Calculated properties

hexagonal ScK3Si2O7 (P6_3/mmc, No. 194), free carriers (electrons) / HSE06 + spin-orbit coupling / thermoelectric power at 900 K and a carrier density of 1e+18 cm⁻³ -572 μV/K / thermoelectric power at 900 K and a carrier density of 1e+19 cm⁻³ -375 μV/K / thermoelectric power at 900 K and a carrier density of 1e+20 cm⁻³ -186 μV/K / thermoelectric power at 900 K and a carrier density of 1e+21 cm⁻³ -53 μV/K
tetragonal ZnCdMg2Se4 (I-42m, No. 121), free carriers (electrons) / HSE06 + spin-orbit coupling / thermoelectric power at 900 K and a carrier density of 1e+18 cm⁻³ -414 μV/K / thermoelectric power at 900 K and a carrier density of 1e+19 cm⁻³ -224 μV/K / thermoelectric power at 900 K and a carrier density of 1e+20 cm⁻³ -79 μV/K
PdGeS3 (C2/m), holes / r2SCAN + spin-orbit coupling (remark: The undoped crystal's own electrons and holes change the coefficient by 10 μV/K or more up to 10¹⁸ per cm³ at 900 K, and the second set's often at heavier doping and lower temperature too. Those values hang on the gap, and on giving electrons and holes the same relaxation time. r2SCAN usually makes a gap too narrow. HSE06 gives these bands a gap of 2.22 eV) / thermoelectric power at 900 K and a carrier density of 1e+18 cm⁻³ 721 μV/K / thermoelectric power at 900 K and a carrier density of 1e+19 cm⁻³ 542 μV/K / thermoelectric power at 900 K and a carrier density of 1e+20 cm⁻³ 346 μV/K / thermoelectric power at 900 K and a carrier density of 1e+21 cm⁻³ 169 μV/K
tetragonal TaLaS4 (I4_1/amd, No. 141), holes / r2SCAN + spin-orbit coupling / thermoelectric power at 900 K and a carrier density of 1e+18 cm⁻³ 746 μV/K / thermoelectric power at 900 K and a carrier density of 1e+19 cm⁻³ 547 μV/K / thermoelectric power at 900 K and a carrier density of 1e+20 cm⁻³ 350 μV/K / thermoelectric power at 900 K and a carrier density of 1e+21 cm⁻³ 161 μV/K
hexagonal PdBaNaH3 (P6_3/mmc, No. 194), free carriers (electrons) / HSE06 + spin-orbit coupling / thermoelectric power at 900 K and a carrier density of 1e+18 cm⁻³ -752 μV/K / thermoelectric power at 900 K and a carrier density of 1e+19 cm⁻³ -554 μV/K / thermoelectric power at 900 K and a carrier density of 1e+20 cm⁻³ -357 μV/K / thermoelectric power at 900 K and a carrier density of 1e+21 cm⁻³ -170 μV/K
orthorhombic BeZn3O4 (Pmn2_1, No. 31), holes / r2SCAN + spin-orbit coupling / thermoelectric power at 900 K and a carrier density of 1e+18 cm⁻³ 802 μV/K / thermoelectric power at 900 K and a carrier density of 1e+19 cm⁻³ 604 μV/K / thermoelectric power at 900 K and a carrier density of 1e+20 cm⁻³ 408 μV/K / thermoelectric power at 900 K and a carrier density of 1e+21 cm⁻³ 223 μV/K
orthorhombic CdPbO3 (Pnma, No. 62), holes / r2SCAN + spin-orbit coupling (remark: The undoped crystal's own electrons and holes change the coefficient by 10 μV/K or more up to 10¹⁹ per cm³ at 300 K, up to 10²⁰ at 600 K and up to 10²¹ at 900 K, and the second set's often at heavier doping and lower temperature too. Those values, of which some even have their sign reversed, hang on the gap, and on giving electrons and holes the same relaxation time. r2SCAN usually makes a gap too narrow. HSE06 gives these bands a gap of 0.80 eV) / thermoelectric power at 900 K and a carrier density of 1e+18 cm⁻³ -108 μV/K / thermoelectric power at 900 K and a carrier density of 1e+19 cm⁻³ -109 μV/K / thermoelectric power at 900 K and a carrier density of 1e+20 cm⁻³ -86 μV/K / thermoelectric power at 900 K and a carrier density of 1e+21 cm⁻³ 222 μV/K
cotunnite-type lead dibromide (Pnma, No. 62), free carriers (electrons) / HSE06 + spin-orbit coupling / thermoelectric power at 900 K and a carrier density of 1e+18 cm⁻³ -789 μV/K / thermoelectric power at 900 K and a carrier density of 1e+19 cm⁻³ -591 μV/K / thermoelectric power at 900 K and a carrier density of 1e+20 cm⁻³ -392 μV/K / thermoelectric power at 900 K and a carrier density of 1e+21 cm⁻³ -193 μV/K